TiO₂(101̄1) (P3₁21), 7.8 Å thick film by DFT-PBEsol → mean distance to the nearest neighbour 1.808 Å, distance between the film's outermost nuclei 5.212 Å, shortest distance between two atoms 1.796 Å
CdHgSTe(112̄0) (R3m), 4.4 Å thick film by DFT-PBEsol → calculated band gap 1.58 eV